Compound	Space group	Case	Method	Remark	Highest phonon wavenumber at q = 0 (without LO–TO splitting) [cm^-1]
C₃₀H₃₂N₂O₂	P1̄	1 GPa	rVV10	without LO-TO splitting	3127
AlCoRuTa	Pmmm	-	DFT (PBEsol)	without LO-TO splitting	372
Al₅In₂P₇	R3m	-	PET-OMAD-S (machine-learned potential)	without LO-TO splitting	455
C₂₈H₁₂F₄N₄O₂S₂	P1̄	3 GPa	PET-MAD-S 1.6+D3(BJ) (machine-learned potential)	without LO-TO splitting	3227
PtNaO₆I	P312	-	DFT (PBEsol)	without LO-TO splitting	651
Zn₂AuMgGe	I4mm	-	PET-OMat-S (machine-learned potential)	without LO-TO splitting	232
HfSrTeO₆	P312	-	DFT (PBEsol)	without LO-TO splitting	673
AgCoTi₂	I4/mmm	-	DFT (r2SCAN)	doubtful; without LO-TO splitting	255
CdAuTlS₂	P2/c	-	PET-MAD-S 1.6 (machine-learned potential)	without LO-TO splitting	328
CsZnInCl6	P312	-	DFT (PBEsol)	without LO-TO splitting	272
Kr	P6₃/mmc	-	DFT (LDA)	without LO-TO splitting	65
Hf2HgC	Cmcm	-	PET-OMAD-S (machine-learned potential)	without LO-TO splitting	602
CsBe4Bi3	P4/mmm	-	SevenNet-0 (machine-learned potential)	without LO-TO splitting	381
Au3Cu3Sn2	Pmmm	-	PET-OMat-S (machine-learned potential)	without LO-TO splitting	151
C15b Ni₄LuMg	-	-	PET-OMat-S (machine-learned potential)	without LO-TO splitting	318
Pd₃Ta	Pmmn	-	EAM (force field)	without LO-TO splitting	201
COSe	R3m	under biaxial strain of +3% in the (101̄0) plane	HSE06+D3	without LO-TO splitting	2066
Cd₄N₂Se	Cmcm	-	PET-OMat-S (machine-learned potential)	without LO-TO splitting	444
YHBrI	P3̄m1	-	PET-MAD-S 1.6+D3(BJ) (machine-learned potential)	without LO-TO splitting	1018
Ga₂NiCo₂RhFe₂	P4̄m2	-	SevenNet-l3i5 (machine-learned potential)	without LO-TO splitting	266
Hf₂LiN₃	P3̄m1	-	BEEF-vdW	without LO-TO splitting	640
Cr₈Re	I4/mmm	-	PET-OMat-S (machine-learned potential)	without LO-TO splitting	344
SmAgS₂	R3̄m	-	MACE-MPA-0 (machine-learned potential)	without LO-TO splitting	254
Ni₂BeSi	P4/mmm	-	vdW-DF2	without LO-TO splitting	377
Ga₂InB₃As₆	P3m1	-	PET-OMat-S (machine-learned potential)	without LO-TO splitting	630
NaBeAs	P4/nmm	-	SevenNet-0 (machine-learned potential)	without LO-TO splitting	478
HfNAt	Pmmn	-	vdW-DF2	without LO-TO splitting	608
InBPSb	P3m1	-	DFT (PBEsol)	without LO-TO splitting	658
Co5Ru2	C2/m	-	SevenNet-0 (machine-learned potential)	without LO-TO splitting	237
SnHg2STe2	P-3m1	-	PET-OMat-S (machine-learned potential)	without LO-TO splitting	128
Ga6InP6Sb	R3m	-	PET-OMat-S (machine-learned potential)	without LO-TO splitting	364
Sr2Mn2CP2	C2/m	-	PET-OMat-S (machine-learned potential)	without LO-TO splitting	666